Calculated properties

BaMg6Ga2 [P4/mmm] was studied in r²SCAN, where its shear modulus equals 25 GPa and its Young's modulus (Y) equals 62 GPa. Within r2SCAN+rVV10, Cd1 Cl8 Na6 [#225] is found to have a shear modulus of 15 GPa and a Young's modulus (Y) of 38 GPa. ordered Gd₃Ga₀.₈₇₅Al₀.₁₂₅O₆ [#8] was studied in r²SCAN, where its shear modulus equals 62 GPa and its Young's modulus (Y) equals 164 GPa. Within r2SCAN+U, Ag1 Ni8 O16 Zn7 [#166] is found to have a shear modulus of 65 GPa and a Young's modulus (Y) of 175 GPa. Within r²SCAN, CaGeO3 [C2/c] is found to have a shear modulus of 42 GPa and a Young's modulus (Y) of 107 GPa. Experimentally, CaGeO3 (perovskite, Pnma) has a shear modulus of 109 GPa (isotropic aggregate). Within r²SCAN, Mn9 O16 Zn3 [#115] is found to have a shear modulus of 58 GPa and a Young's modulus (Y) of 154 GPa. Within r²SCAN, Al1 Ca1 La1 O4 [#107] is found to have a shear modulus of 90 GPa and a Young's modulus (Y) of 230 GPa. Bi1 In1 Ni2 O6 [#146] was studied in r²SCAN, where its shear modulus equals 73 GPa and its Young's modulus (Y) equals 190 GPa. Within PBEsol, Bi1 Rh2 Sb1 [#187] is found to have a shear modulus of 51 GPa and a Young's modulus (Y) of 137 GPa. Within r²SCAN, BeAl2SiN4 [I-42m] is found to have a shear modulus of 149 GPa and a Young's modulus (Y) of 365 GPa. Within r2SCAN+rVV10, Ba3Ge2S7 [P21/c] is found to have a shear modulus of 18 GPa and a Young's modulus (Y) of 46 GPa. Pr2Sn3Bi [Amm2] was studied in r²SCAN, where its shear modulus equals 37 GPa and its Young's modulus (Y) equals 91 GPa. Ca2RuO4 [P21/c] was studied in r²SCAN, where its shear modulus equals 44 GPa and its Young's modulus (Y) equals 120 GPa. Zr10In3Sn3 [P-62m] was studied in r2SCAN+rVV10, where its shear modulus equals 65 GPa and its Young's modulus (Y) equals 163 GPa. Ag3 F7 Mn1 [#8] was studied in r2SCAN+rVV10, where its shear modulus equals 9 GPa and its Young's modulus (Y) equals 26 GPa. SiAs (silicon arsenide) [#164] was studied in r2SCAN+D4, where its shear modulus equals 23 GPa and its Young's modulus (Y) equals 58 GPa.